DFT results

Compound  System  Method  Remark  Harmonic vibrational wavenumber ν̃ [1/cm]
α-cristobalite SiO2(101) with 4.9 single silanols per nm²  band of the antisymmetric Ru-C stretch of CH bonded to two C and Ru (one mode per cell) at the reacting site after the step O-H* + Ru(EtCp)(dmpd) → O-Ru(EtCp)* + Hdmpd (dmpd = 2,4-dimethylpentadienyl), 1.6 nm² cell  rev-vdW-DF2  such values missed their lab check in r2SCAN+rVV10; the product may have lower forms  476